First-principles data

* O3-type CoNaO$_{2}$ (10$\bar{1}$1) surface, spin-unpolarized: r2SCAN+rVV10 surface formation energy 1.84 J m⁻²
* zinc-blende GeC (space group F$\bar{4}$3m, No. 216): TASK calculated offset of the lowest direct gap above the band gap from the TASK meta-GGA 1.85 eV
* PdKCsC$_{2}$ (space group P3m1, No. 156): r²SCAN enthalpy of formation -0.03 eV/atom
* MgMnTi2O6 (space group R3), (01-12) surface: r2SCAN+U surface formation energy 1.27 J m⁻²
* ordered Cd$_{0.5}$Zn$_{0.5}$S (space group I$\bar{4}$2d, No. 122): r2SCAN+rVV10 ρ 4.57 g/cm^3, energy above the convex hull of competing phases 7 meV atom⁻¹, cohesive energy per atom 3.16 eV/atom
* TaLi$_{2}$SbO$_{6}$ (space group R3, No. 146): r²SCAN calculated band-gap energy 3.85 eV
* CdGeN$_{2}$ (space group I$\bar{4}$2d, No. 122): a fit to the RPA's screening (on r2SCAN's bands) inverse screening length 1.40 Å⁻¹
* Mo$_{2}$VCa$_{2}$RbCs$_{2}$O$_{12}$ (space group C2/c, No. 15): r²SCAN cell volume per atom 18.3 Å3/atom
* AlSc$_{4}$P$_{5}$ (space group I4/m, No. 87): r²SCAN enthalpy of formation -1.37 eV/atom
* NF3 (space group P213): HSE06+D3 total magnetic moment per atom 0.00 Bohr magnetons per atom
* TiZnCuCsS$_{4}$ (space group P2, No. 3): HSEsol enthalpy of formation -1.19 eV/atom
* MgOHBr (space group P6$_{3}$mc, No. 186): Boltzmann equation in r2SCAN+rVV10 off-diagonal fraction κ$_{OD}$/κ$_{L}$ at 300 K (BTE, r2SCAN) 5.00 %, κ$_{L}$,max/κ$_{L}$,min (r2SCAN+vdW, 300 K) 2.5, minimum over directions of the lattice thermal conductivity κ$_{l}$ at 300 K from r2SCAN Boltzmann transport 2.67 W/(m·K), mean relative phonon linewidth at 300 K (dispersion-corrected r2SCAN) 5.5 %, orientation-averaged phonon thermal conductivity at 300 K from r²SCAN Boltzmann transport calculations 5.34 W/(m·K)
* LiNbO3-type ScFeO$_{3}$ (space group R3c, No. 161): r2SCAN+U (remark: without LO-TO splitting) highest optical phonon frequency at Γ 649 cm^-1
* VTiGdSrO$_{6}$ (space group P2$_{1}$, No. 4): r2SCAN+U, with HSE06's ε∞ highest Γ-point phonon frequency including LO–TO splitting 765 cm^-1, largest principal refractive index 2.26
* ZrZnO$_{3}$ (space group R$\bar{3}$c, No. 167): r2SCAN+rVV10 calculated band-gap energy 4.20 eV
* InAuNb$_{9}$ (space group I4mm, No. 107), spin-orbit: if heavy: Eliashberg theory (on r2SCAN's linear response, with PBEsol's spin-orbit correction) superconducting transition temperature from isotropic Eliashberg theory 6.8 K, anisotropic Eliashberg Tc with the r2SCAN functional (incl. SOC correction, if any) 6.9 K, electron-phonon mass enhancement parameter λ 0.94, Allen-Dynes logarithmic average frequency ω$_{ln}$ (r2SCAN, any SOC correction included) 11.4 meV, Sommerfeld constant from r2SCAN with any spin-orbit coupling correction included 42.20 mJ/(mol K²), intrinsic London penetration depth from r²SCAN, with any correction for spin-orbit coupling 59 nm